First-principles data

[HSE06 on r2SCAN geometries] amorphous In-Zn mixed oxide with a molar In-to-Zn ratio of 1:1, O atom (bonded to 2 In and 2 Zn; 2.92 Å from the defect) at an O vacancy (charge 0; the missing O was bonded to 3 In and 1 Zn; nearest metals Zn at 1.6 Å, In at 2.0 Å, In at 2.0 Å, In at 2.9 Å and In at 3.1 Å) (remark: such values missed their lab check; a learned potential made the glass): ¹⁷O NMR quadrupolar coupling parameter C_Q = 5.61 MHz
[HSE06 on r2SCAN geometries] InGaZnO4 with an amorphous structure, O atom (bonded to 1 In, 1 Ga and 1 Zn; 3.31 Å from the defect) at an O vacancy holding one H (charge -1; as H on metal; the missing O was bonded to 2 In and 2 Zn; nearest metals Zn at 1.8 Å, Zn at 2.0 Å, In at 2.1 Å, In at 2.6 Å and Zn at 3.8 Å) (remark: such values missed their lab check; a learned potential made the glass; it may ionize in a larger cell; metals trap two of the electrons, and in HSE06 such forms are almost never as stable as charge +1): ¹⁷O NMR quadrupolar coupling parameter C_Q = 5.18 MHz
[r2SCAN meta-GGA] amorphous In-Ga mixed oxide with a molar In-to-Ga ratio of 1:1, O atom (bonded to 2 In and 2 Ga; to 2 In and 1 Ga without the defect; 3.86 Å from the defect) at an O vacancy holding two H (charge +2; as one H on metal and a hydroxyl; the missing O was bonded to 3 Ga; nearest metals Ga at 1.9 Å, Ga at 2.0 Å, Ga at 2.4 Å, In at 3.3 Å and Ga at 3.3 Å) (remark: such values missed their lab check; a learned potential made the glass): ¹⁷O NMR quadrupolar coupling parameter C_Q = 3.28 MHz, η (EFG) = 0.42
[r2SCAN meta-GGA] In-Ga-Zn oxide (amorphous, 5:1:6 metal atomic ratio), O atom (bonded to 1 In, 1 Ga and 1 Zn; 3.88 Å from the defect) at an O vacancy holding one H (charge +1; as H on metal; the missing O was bonded to 2 In and 2 Zn; nearest metals Zn at 1.7 Å, In at 2.0 Å, In at 2.6 Å, Zn at 2.8 Å and Zn at 3.0 Å) (remark: such values missed their lab check; a learned potential made the glass): ¹⁷O NMR quadrupolar coupling parameter C_Q = 5.00 MHz, η (EFG) = 0.42